Simulation summary

When beryllium chromate (BeCrO4) (P3121) is calculated with DFT-r2SCAN, the net magnetization is 0.00 μ_B/atom.
We ran phonons alone in PBEsol, at 300 K on CaMgAg4 (Cmmm) and found that its 300 K mean free path of conduction electrons is 15.6 nm.
When CsRbPtP2 (Cmcm) is calculated with DFT-HSE06, the theoretical band-gap energy is 1.41 eV.
We ran vdW-DF3-opt2 on ZrTe2Se (P21/m) and found that its volume is 27.3 A^3/atom.
We ran DFT-PBEsol on RuZn3 (P63/mmc) and found that its Allen–Dynes logarithmic average frequency is 12.1 meV, its London magnetic penetration depth of the defect-free crystal is 49 nm, its coherence length ξ of the defect-free superconductor is 3700 nm and its product λ⟨ω²⟩ of EPC constant and mean square phonon frequency is 81 meV².
When RbNa2CuO2 (I4/mmm) is calculated with DFT-r2SCAN, the electronic contribution to the dielectric constant from r2SCAN is 3.34.
When Na2PtAs2 (P4/mbm) is calculated with DFT-r2SCAN, the ΔEf is -0.59 eV per atom.
We ran DFT-HSE06 on Ca2HfP2Br2 (R-3m) and found that its theoretical direct band gap is 1.62 eV.
When copper magnesium tin selenide (Cu2MgSnSe4) (I-42m) (element: Sn) is calculated with r²SCAN+rVV10, the maximum isomer shift difference Δδ between ¹¹⁹Sn sites is 0.00 mm/s and the ¹¹⁹Sn Mössbauer quadrupole splitting ΔEQ is 0.01 mm/s.
When NaHg2O2I (P6222) is calculated with DFT-r2SCAN, the isotope-pure κph at T = 300 K, averaged over directions (BTE, r2SCAN) is 2.44 W/m-K and the relative weight of four-phonon processes in the scattering of heat-conducting phonons at 300 K (r2SCAN Boltzmann transport) is 17 %.
When TiNb8C8 (P-31m) (wavelength: 633, thickness: 10) is calculated with DFT-PBEsol, the minimum principal-axis plasma energy ħω_p,min is 2.70 eV, the intermediate-to-maximum principal plasma frequency ratio is 0.82, the reflectance at 633 nm is 60 %, the −ε′/ε″ (633 nm) is 0.26, the color coordinate L* is 78 and the red–green coordinate a* is 2.
We ran DFT-r2SCAN on In2SbTe (R-3m) and found that its total solar absorptance of a smooth, flat surface is 41 %, its −ε′/ε″ (250 nm) is 0.73, its reflectance at 250 nm is 52 %, its daylight transmittance at a film thickness of 10 nm is 11 % and its reflectance contrast between polarisations at 250 nm is 2 points.
When Li2LaSbS4 (C2) is calculated with r²SCAN with spin-orbit coupling, the CBM Rashba splitting parameter calculated with r²SCAN is 1.43 eV Å, the r²SCAN single-axis weight of the spin polarisation at the bottom of the conduction band is 100 %, the overall uniaxial spin fraction at the conduction band minimum in r²SCAN is 99 % and the valley splitting at the valence band maximum (r2SCAN) is 0.000 meV.
When LiHg(BF4)F2 (P1) (wavelength: 532) is calculated with at 532 nm, r²SCAN carried to HSE06's gap by Miller's rule, the maximum phase-matched d_eff at 532 nm is 0.52 pm/V, the phase-matched figure of merit d_eff²/n³ at 532 nm is 0.096 pm²/V², the powder SHG coefficient at 532 nm is 0.42 pm/V and the maximum SHG coefficient d for parallel pump and harmonic polarizations at 532 nm is 0.77 pm/V.
When CaIn2P2 (P63/mmc) is calculated with DFT-r2SCAN, the electron band mass is 0.29 m0.
When K2SrTa2O7 (I4/mmm) is calculated with DFT-r2SCAN, the splitting between the top two valence bands at the VBM is 0.04 eV, the smallest splitting between the lowest and next conduction bands near the conduction band minimum is 0.10 eV and the closest approach in energy of the top valence band to the next lower band around the VBM is 0.00 eV.